Computed values

- MgCu2SiS3Se [Cm], Te substituting for S (site 2 of 2), 1 in 12: HSE06 ΔE_sub 1.2 eV
- (110) Cd2OS surface [No. 122], 7.7 Å film: MS2 ionization potential (IP) 5.9 eV
- SrAuBi [No. 194], As_Bi defect, 1 in 8: MACE-MPA-0 (machine-learned potential) ΔE_sub -0.4 eV
- Sc4AsBi3 [No. 65]: PBEsol DOS near E_F (about ±0.4 eV) 0.259 states/eV per atom
- hP12-tungsten diboride [No. 194], Li_W defect, 1 in 16: r2SCAN ΔE_sub 0.4 eV
- Ta5Mo4 [No. 139]: r2SCAN+SOC DOS near E_F (about ±0.2 eV) 0.674 states/eV per atom
- Sr2ZnO2I2 [No. 139], free-standing 2D crystal, 1 layer: rVV10 heat of formation -2.1 eV atom⁻¹
- In3SeF7, free-standing 2D crystal: HISS calculated largest gap near E_F 5.028 eV, calculated gap between the highest occupied and lowest unoccupied levels 5.028 eV
- CoAu2CuSn4 [P3m1], (11-20) surface, 6.2 Å film: r2SCAN+rVV10 (remark: doubtful: it includes the strain energy of another functional's geometry) surface energy σ 1.2 J m-2
- CuInSn2 [No. 123], neutral Sn_Cu defect, 32-atom cell: r2SCAN+D3(BJ) DOS near E_F (about ±0.4 eV) 0.427 states/eV per atom
- uranium arsenide [No. 221], neutral V_As defect, 32-atom cell, As-rich: r2SCAN formation energy E_f 2.4 eV
- Mg2YPt9 [No. 123], Cu_Mg defect, 1 in 4: PBEsol ΔE_sub 2.1 eV
- Ga6Al4AsN3P6 [No. 5]: r2SCAN volumetric mass density 4.005 g/cm3, ⟨d_NN⟩ 2.149 angstrom, unit-cell edge length a 5.194 angstrom, b 25.49 angstrom, length of lattice vector c 5.192 angstrom, conventional-cell β 90.60 degrees
- BaCo3NiO8 [No. 166]: EV93 (remark: doubtful: the k-points may have missed a band edge, or a crossing of bands) calculated gap between the highest occupied and lowest unoccupied levels 0.077 eV
- (001) ZrFe4Si2 surface [No. 136], 5.5 Å film: PBEsol work function φ 4.7 eV
- ScAgH4Cr2O10 [No. 2], neutral V_O defect (site 3 of 5), 36-atom cell: r2SCAN average outward breathing displacement of the defect's nearest neighbours 0.704 angstrom, max. displacement of host atoms 1.020 angstrom